| Crystal | Symmetry | Case | Method | Result |
|---|---|---|---|---|
| Ta2NbC3 | I4/mmm | (001) surface, 6.7 Å film | PBEsol | nearest-neighbor distance averaged over all atoms 2.152 Å; film thickness (nucleus to nucleus) 4.627 Å; shortest nearest-neighbor distance 2.074 Å |
| palladium diarsenide | Pa3̄ | neutral As vacancy, simulation box of 24 atoms | LDA | electronic density of states near the Fermi level (within about 0.4 eV) 0.293 states/eV per atom |
| Zr₂Ge₂PCl | P4mm | N incorporated on the P sublattice, substituted fraction x = 1/4 | PET-OMat-S (machine-learned potential) | ΔE_sub 1.66 eV |
| ZnNiCaP₂ | I4̄m2 | - | PBEsol | unit-cell parameter a 3.850 Å; c lattice constant 10.45 Å |